| crystal | space group | case | functional | remark | result | measured |
|---|---|---|---|---|---|---|
| AgAu | - | (112̄0)-oriented film, about 9 Å thick ({110} on the underlying cubic axes) | PBE | - | vacuum work function 4.57 eV | - |
| Sn₃HfO₈ | C222, no. 21 | N-for-O substitution (site 3 of 3), 4.17% N | B3LYP | - | theoretical maximum gap around the Fermi energy 3.309 eV; theoretical energy separation between the highest filled and lowest empty states 3.309 eV; cell spin magnetic moment 1 Bohr magnetons; maximum site-projected spin moment 0.625 Bohr magnetons | - |
| RhCo | C2/m | (001) surface, 11.8 Å film | PBEsol | - | DOS near E_F (about ±0.2 eV) 1.402 states/eV per atom; spin polarization near the Fermi level -18.06 %; maximum site-projected spin moment 1.899 Bohr magnetons | - |
| SnGeBi4Te8 | C2/m | sheet, 2 layers | rev-vdW-DF2 | - | electron affinity (EA) 4.53 eV | - |
| MgSb₂O₆ | P4₂/mnm, no. 136 | neutral antisite Sb on the Mg sublattice, 36-atom cell, from the pure elements | PBE | - | defect formation energy 6.06 eV | - |
| ScBN₂ | P3m1, no. 156 | - | PET-MAD-S 1.6 (machine-learned potential) | - | highest phonon frequency at q = 0 for the cell used in the calculation 1242 1/cm | - |
| Al₅InN₆ | Cm, no. 8 | neutral N vacancy defect (site 3 of 6), 36-atom cell | r²SCAN | - | cell spin magnetic moment 1 Bohr magnetons; maximum site-projected spin moment 0.099 Bohr magnetons | - |
| m-ZrO₂ | - | (010) surface plane, 7.9 Å film | HSE06@PBE | - | electron affinity (EA) 1.35 eV | ZrO2 (phase not stated): electron affinity = 2.4 eV |
| MoVS3Se | P3m1 | neutral S vacancy (site 3 of 3), 24-atom cell | PBE+D3(BJ) | - | DOS near E_F (about ±0.4 eV) 0.368 states/eV per atom; spin polarization near the Fermi level -23.51 %; cell spin magnetic moment 2.987 Bohr magnetons; maximum site-projected spin moment 0.679 Bohr magnetons | - |
| AlGa₂P₂As | P3m1, no. 156 | neutral P vacancy defect (next to 1 Al and 3 Ga), 24-atom cell, from the pure elements | PET-OMat-S (machine-learned potential) | - | defect formation energy 3.18 eV | - |
| GaInPSb | P3m1, no. 156 | - | PBEsol | - | lattice parameter along the a axis 4.225 angstrom; c 6.959 angstrom; volumetric mass density 5.206 g/cc; mean NN distance 2.482 angstrom; shortest nearest-neighbor distance 2.368 angstrom | - |
| K₃CsSeS₅ | Cm, no. 8 | - | PET-OMAD-S+D3(BJ) (machine-learned potential) | - | B_0 23 GPa | - |
| ordered Zr₀.₂₅Ti₀.₇₅Si | Cmc2₁, no. 36 | neutral Si vacancy defect (site 2 of 3), 32-atom cell, from the pure elements | PET-OMat-S (machine-learned potential) | - | defect formation energy 2.52 eV | - |
| Ge3Si3N8 | C2 | In substituting for Si (site 1 of 2), 1 in 6 | PET-OMat-S (machine-learned potential) | - | substitutional energy 3.76 eV | - |
| PdNiGe | P4/nmm | - | SCAN | - | DOS near E_F (about ±0.4 eV) 0.190 states/eV per atom | - |
| ordered Sb₂S₁.₅Te₁.₅ | C2/m, no. 12 | (010) surface plane, 4.1 Å film | PW91 | doubtful: it includes the strain energy of another functional's geometry | surface energy per unit area 0.20 J m⁻² | - |